non-crystalline HfO$_2$ with 6.7 surface OH groups per square nanometer, tetrakis(ethylmethylamido)hafnium adsorbed on a full inhibitor layer of butylphosphonic acid (bound by BuPO3H2 + OH* → PC4H10O3* + H2O; 3.3 per nm²), less one molecule per cell,, 1.19 nm² periodic slab model by transition-state theory on r2SCAN+rVV10 (remark: not checked against measurements; one patch of a glass that a learned potential made; with estimated vibrations) → Arrhenius activation energy of molecular desorption (250 °C) 1.32 eV, log10 of the prefactor of molecular desorption in s⁻¹ (250 °C) 20.4, log10 of the rate constant of molecular desorption in s⁻¹ (150 °C) 4.7, log10 of the rate constant of molecular desorption in s⁻¹ (250 °C) 7.7, log10 of the rate constant of molecular desorption in s⁻¹ (350 °C) 9.7
bare W(110), Mo(CO)6 adsorbed on a full inhibitor layer of pyridine (bound by pyridine → C5H4N* + ½ H2; 4.7 per nm²), less one molecule per cell,, 1.48 nm² cell by transition-state theory on rev-vdW-DF2//r2SCAN+rVV10 (remark: not checked against measurements; with estimated vibrations) → Arrhenius activation energy of molecular desorption (250 °C) 0.61 eV, log10 of the rate constant of molecular desorption in s⁻¹ (150 °C) 9.2, log10 of the rate constant of molecular desorption in s⁻¹ (250 °C) 10.6, log10 of the rate constant of molecular desorption in s⁻¹ (350 °C) 11.5
Mo(110) with a (2×1) array of threefold-coordinated O adatoms at a coverage of 0.5 ML, HfCl4 adsorbed, 1.12 nm² periodic slab model by transition-state theory on r2SCAN+rVV10 (remark: not checked against measurements) → Arrhenius activation energy of molecular desorption (250 °C) 2.34 eV, log10 of the prefactor of molecular desorption in s⁻¹ (250 °C) 16.8, log10 of the rate constant of molecular desorption in s⁻¹ (150 °C) -11.1, log10 of the rate constant of molecular desorption in s⁻¹ (250 °C) -5.8, log10 of the rate constant of molecular desorption in s⁻¹ (350 °C) -2.2, log10 of the rate constant of molecular desorption in s⁻¹ (450 °C) 0.4
a-Si$_3$N$_4$ with an areal density of 4.3 per nm² for NH$_2$ and 4.3 per nm² for NH, bis(ethylcyclopentadienyl)ruthenium adsorbed on a full inhibitor layer of 1,2,4-triazole (bound by triazole + NH2* → C2H2N3* + NH3; 3.4 per nm²), 1.16 nm² periodic slab model by transition-state theory on optB88-vdW//r2SCAN+rVV10 (remark: not checked against measurements; one patch of a glass that a learned potential made; the slab has a lower form; with estimated vibrations) → Arrhenius activation energy of molecular desorption (250 °C) 0.98 eV, log10 of the rate constant of molecular desorption in s⁻¹ (150 °C) 6.6, log10 of the rate constant of molecular desorption in s⁻¹ (250 °C) 8.8, log10 of the rate constant of molecular desorption in s⁻¹ (350 °C) 10.3
non-crystalline SiO$_2$ with 4.1 surface OH groups per square nanometer, methanesulfonic acid adsorbed, 1.45 nm² periodic slab model by transition-state theory on optB88-vdW//r2SCAN+rVV10 (remark: not checked against measurements; one patch of a glass that a learned potential made; the slab has a lower form) → Arrhenius activation energy of molecular desorption (250 °C) 1.27 eV, log10 of the rate constant of molecular desorption in s⁻¹ (150 °C) 3.1, log10 of the rate constant of molecular desorption in s⁻¹ (250 °C) 6.0, log10 of the rate constant of molecular desorption in s⁻¹ (350 °C) 8.0, log10 of the rate constant of molecular desorption in s⁻¹ (450 °C) 9.3
bare Ru(0001) surface, NH3 adsorbed on a full inhibitor layer of acetylacetone (enol) (bound by Hacac → C5H7O2* + ½ H2; 2.5 per nm²), 1.57 nm² periodic slab model by transition-state theory on rev-vdW-DF2//r2SCAN+rVV10 (remark: r2SCAN+rVV10 missed its lab check on layers' densities and losses) → Arrhenius activation energy of molecular desorption (250 °C) 0.53 eV, log10 of the rate constant of molecular desorption in s⁻¹ (150 °C) 10.9, log10 of the rate constant of molecular desorption in s⁻¹ (250 °C) 12.1, log10 of the rate constant of molecular desorption in s⁻¹ (350 °C) 12.9
bare amorphous Al$_2$O$_3$ substrate, tetrakis(dimethylamido)hafnium adsorbed on a full inhibitor layer of (dimethylamino)trimethylsilane (bound by SiMe3(NMe2) → SiC4H12N* + CH3*; 0.9 per nm²), 1.11 nm² periodic slab model by transition-state theory on optB88-vdW//r2SCAN+rVV10 (remark: not checked against measurements; one patch of a glass that a learned potential made; with estimated vibrations) → Arrhenius activation energy of molecular desorption (250 °C) 1.29 eV, log10 of the rate constant of molecular desorption in s⁻¹ (150 °C) 3.6, log10 of the rate constant of molecular desorption in s⁻¹ (250 °C) 6.6, log10 of the rate constant of molecular desorption in s⁻¹ (350 °C) 8.6
bare Pt(111) surface, MoO2Cl2 adsorbed on a full inhibitor layer of bis(dimethylamino)dimethylsilane (bound by SiMe2(NMe2)2 → SiC6H17N2* + ½ H2; 1.2 per nm²), 1.67 nm² periodic slab model by transition-state theory on r2SCAN+rVV10 (remark: not checked against measurements; with estimated vibrations) → Arrhenius activation energy of molecular desorption (400 °C) 1.61 eV, log10 of the prefactor of molecular desorption in s⁻¹ (400 °C) 17.4, log10 of the rate constant of molecular desorption in s⁻¹ (250 °C) 1.8, log10 of the rate constant of molecular desorption in s⁻¹ (400 °C) 5.3, log10 of the rate constant of molecular desorption in s⁻¹ (550 °C) 7.5